Computed values

Crystal & Symmetry & System & Functional & Result \\
\hline
YScAsTe & R3m & (11-20) surface, 4.0 Å film & r²SCAN & surface energy per unit area 0.94 J/m² \\
Zr4TiSn3O16 & Pmm2 & - & HSE06 & E_form -2.78 eV per atom \\
WFeCo2 & P4/mmm & - & HSE06 & DOS within ~0.4 eV of E_F 0.292 states/eV per atom \\
TiPt2SSe5 & P3m1 & I incorporated on the S sublattice, 1 in 4 & r2SCAN+D3(BJ) & substitution energy 0.79 eV \\
ZnBi2O4 & C2/m & (010) surface, 8.5 Å film & PBEsol & E_vac − E_CBM 3.21 eV \\
ordered InP0.4As0.6 & C2 & Te incorporated on the P sublattice, 1 in 6 & r2SCAN+SOC & substitution energy 0.77 eV \\
Pt3In2 & P63/mmc & Ag substituting for Pt, 1 in 24 & OFR2 & DOS within ~0.4 eV of E_F 0.230 states/eV per atom \\
Se3S5 & P1 & - & HSE06+D3(BJ) & CBM effective mass 0.33 m_e \\